First-principles data

Task: estimate the r2SCAN meta-GGA result for Sn on In's site with added F near the interface of amorphous HfO2 on amorphous In2O3 (6.6 Å into the amorphous In2O3 from interface 1) (remark: one site in one model; one charge is only metastable; the glass itself may hold the carrier; the passivant doesn't stay bonded at the defect; includes a wider rearrangement of the stack; involves a charge at which the stack's own anions bond to each other; the same calculation in HSE06 missed its lab check).
Answer: (+2/+1) charge transition level above the a-In₂O₃ VBM 1.59 eV